First-principles data

crystal & space group & theory & second-highest principal plasma energy divided by the highest & solar absorption efficiency of a flat surface [%] & daylight transmittance at a film thickness of 10 nm [%] & −ε$_{1}$/ε$_{2}$ at 633 nm & reflectance (633 nm) [%] & difference in reflectivity between polarization directions at a wavelength of 633 nm [points] \\
\hline
trigonal In2 Mg1 Y3 & P$\bar{3}$m1, No. 164 & DFT-r2SCAN & 0.61 & 44 & 21 & 0.07 & 59 & 1 \\
cubic B6 Fe22 W1 & F$\bar{4}$3m, No. 216 & DFT-r2SCAN & 1 & 39 & 19 & 0.12 & 60 & 0 \\
monoclinic Mg1 N5 Ti4 & C2/m, No. 12 & DFT-r2SCAN & 0.89 & 43 & 72 & 0.71 & 44 & 19 \\
tetragonal Al16 Pt3 Sc4 & P4/mmm, No. 123 & DFT-r2SCAN & 1 & 43 & 18 & 0.00 & 56 & 5 \\